First-principles data

compound, space group, method, hole effective mass along the b axis [m₀], hole mass 3° off the c-axis [m₀], hole effective mass m_h* at 3° from the (100) normal [m₀]
monoclinic MoZnSr2O6, "C2/m, No. 12", DFT (r2SCAN), 0.80, 0.96, 1.4